First-principles data

Cu2Ag3 (No. 12) by HSE06 (remark: doubtful: it relaxed to a cell whose proportions differ from the given one's by over 8%; without LO-TO splitting) -> ω_max(Γ) 172 cm-1